When an In atom (bonded to 5 O; 3.38 Å from the defect) at an O vacancy (charge +2; the missing O was bonded to 1 Ga and 2 Zn; nearest metals Zn at 1.9 Å, Ga at 2.1 Å, Zn at 2.6 Å, Zn at 2.8 Å and Zn at 3.3 Å) in amorphous-phase InGaZnO$_{4}$ is calculated with r²SCAN (remark: such values missed their lab check, which had only other elements; a learned potential made the glass), the C_Q(¹¹⁵In) is -174 MHz and the asymmetry parameter η of the electric field gradient tensor is 0.32.